Calculated properties

With r²SCAN, we obtain for neutral antisite Ge on the Si sublattice in Ti2SiGe in Pmmm (32 atoms per supercell, pure elements as reference) a formation enthalpy of 0.00 eV.
With r²SCAN, we obtain for Pb substituting for Cr (site 2 of 2) in Cr4GeSe8 in R-3m (1 in 8) a lattice parameter a of 7.369 Å, a cell length c of 18.79 Å, an average nearest-neighbor distance at the 6-coordinate dopant site of 2.786 Å and a lattice volume change on a per-atom basis of 3.130 %.
With HSE06+D3, we obtain for a 2D sheet of SiP in R-3m (2L) an electron affinity of 3.99 eV.
With HSE06, we obtain for an In-for-Ru substitution in Ru2Al3 in I4/mmm (1 of 10 replaced) (remark: doubtful: it includes the strain energy of another functional's geometry) an energy of substitution of 3.06 eV.
Calculations on a (11-20)-oriented BaCaZn2Sn2 surface in P-3m1 (4.7-Å-thick slab) with HSE06 (remark: doubtful) yield a calculated band gap of 0.35 eV.
With r²SCAN, we obtain for KAg2AlF6 in R-3 a lattice parameter a of 5.965 Å and a cell length c of 13.94 Å.
With LDA, we obtain for a 2D sheet of Ti2VSn2S10 in C2/m (2L) a total magnetic moment per atom of 0.07 μB/atom.
With vdW-DF2, we obtain for a neutral O interstitial defect in Rb3PoH in R-3m (35 atoms per supercell, pure elements as reference) (remark: doubtful: it includes the strain energy of another functional's geometry) a formation enthalpy of -0.81 eV.
With optPBE-vdW, we obtain for a (001)-oriented MgRh4Ge6 surface in I-42m (4.5-Å-thick slab) (remark: doubtful: it includes the strain energy of another functional's geometry) a surface energy of 1.26 J m⁻².
Calculations on a slab cut parallel to the (110) plane of Ir2CoGe4 (film thickness ~10 Å, plane indexed on the ordered lattice) with r²SCAN yield an electronic DOS in a window of about ±0.2 eV centered on the Fermi energy of 0.582 states/eV per atom.
Calculations on Ga2In6Sb5PAs2 in Cm with MACE-MPA-0+D3(BJ) (machine-learned potential) yield a bulk modulus of 50 GPa.
With BEEF-vdW, we obtain for Pt5NiGeSi2 in Amm2 a calculated band gap of 0.00 eV.
Calculations on a (11-20)-oriented SrCoAsO6 surface in P312 (4.9-Å-thick slab) with PBEsol yield a valence band maximum below the vacuum level of 6.87 eV.
With vdW-DF-cx, we obtain for a Sn-for-Al substitution in Ca5Ag2Al in Fmmm (1 of 4 replaced) (remark: doubtful: it includes the strain energy of another functional's geometry) an energy of substitution of -1.36 eV.
Calculations on Pt2AuCu5 in I4/mmm with PET-OMAD-S (machine-learned potential) yield a GH of 56.24 GPa, an isotropic Young's modulus in the Voigt–Reuss–Hill (VRH) scheme of 152.3 GPa, a second-order elastic constant C11 of 264.0 GPa, a second-order elastic constant C12 of 109.9 GPa, a second-order elastic constant C13 of 156.2 GPa and a second-order elastic constant C33 of 197.6 GPa.
Calculations on neutral antisite Te on the S sublattice (site 1 of 2) in Sn4S6SeTe in R3m (periodic cell with 24 atoms) with PBE0 yield a calculated widest band gap in the vicinity of the Fermi level of 1.068 eV and a calculated HOMO-LUMO energy gap ΔEHL of 1.068 eV.
With PBEsol, we obtain for a (11-20)-oriented NbW4Mo surface in P3m1 (4.5-Å-thick slab) a WF of 4.61 eV.
Calculations on a (001)-oriented FeCoNi surface in Pnma (11.2-Å-thick slab) with HSE06 yield an electronic DOS in a window of about ±0.2 eV centered on the Fermi energy of 0.231 states/eV per atom, a spin polarization P close to the Fermi level of -20.32 % and a largest atomic spin magnetic moment of 3.432 μB.
With HSE06, we obtain for a neutral Ni vacancy in Y3Ni2AuIn3 in P31m (27-atom cell, from the pure elements) (remark: doubtful: it includes the strain energy of another functional's geometry) a formation enthalpy of 1.29 eV.
Calculations on a neutral F vacancy defect (site 2 of 2) in CsH4MnO2F4 in C2/c (periodic cell with 24 atoms) with PBEsol yield a total spin magnetic moment of the cell of 9 μB and a largest atomic spin magnetic moment of 4.409 μB.
Calculations on a P-for-N substitution (site 4 of 4) in Nb5WC2N4 in P3m1 (1 of 16 replaced) with PBEsol yield an electronic DOS in a window of about ±0.4 eV centered on the Fermi energy of 0.303 states/eV per atom.
Calculations on Co substituting for Sn in cubic BaSnO3 in Pm-3m (1 in 8) with HSE06 (remark: doubtful: it includes the strain energy of another functional's geometry) yield an energy of substitution of 3.58 eV.
Calculations on a neutral Zn vacancy defect (site 2 of 2) in MgHgZn2Te4 in R3m (periodic cell with 32 atoms) with r²SCAN (remark: doubtful: the moment doesn't fit the electron count, so bands are partly filled on this k-mesh) yield a calculated widest band gap in the vicinity of the Fermi level of 1.062 eV and a calculated HOMO-LUMO energy gap ΔEHL of 0.000 eV.
With PBEsol, we obtain for a Cl-for-O substitution (next to 3 Ge) in GeSiO4 in Pmmm (1 of 32 replaced) a calculated widest band gap in the vicinity of the Fermi level of 2.348 eV and a calculated HOMO-LUMO energy gap ΔEHL of 0.000 eV.
With r²SCAN, we obtain for Sc3Rh2In3 in P-62m an enthalpy of formation of -0.77 eV per atom.
With LDA, we obtain for the (110) surface of Pt3Ni in Pmmm (6.6 Å film) a total magnetic moment per atom of 0.42 μB/atom.
Calculations on a (110)-oriented LaZrPd2 surface in P4/mmm (7.1-Å-thick slab) with HSE06 (remark: doubtful) yield an electronic DOS in a window of about ±0.2 eV centered on the Fermi energy of 0.355 states/eV per atom.
With N12, we obtain for a neutral S vacancy (site 2 of 5) in TaW3S5Se3 in P1 (24-atom cell, from the pure elements) (remark: doubtful: it includes the strain energy of another functional's geometry) a formation enthalpy of 3.15 eV.
Calculations on a Se-for-S substitution (site 1 of 4) in WMo2SnS8 in P-6m2 (1 of 24 replaced) with rVV10 yield an energy of substitution of 0.55 eV.
With r²SCAN, we obtain for a (010)-oriented MoPAs surface in Cmc21 (5.7-Å-thick slab) an electronic DOS in a window of about ±0.2 eV centered on the Fermi energy of 0.629 states/eV per atom.
With PBEsol, we obtain for Ca2Pd2In in C2/c an electronic DOS in a window of about ±0.4 eV centered on the Fermi energy of 0.429 states/eV per atom, a GH of 26.62 GPa, an isotropic Young's modulus in the Voigt–Reuss–Hill (VRH) scheme of 70.25 GPa, a Poisson's ratio νH in the Hill approximation of 0.320, a longitudinal wave velocity of the polycrystalline aggregate of 4.068 km s⁻¹ and a transverse wave speed cT in a polycrystalline solid of 2.095 km s⁻¹.
With HSE06, we obtain for the (110) surface of TaNb2Mo3 in P4/mmm (6.8 Å film) a WF of 4.70 eV.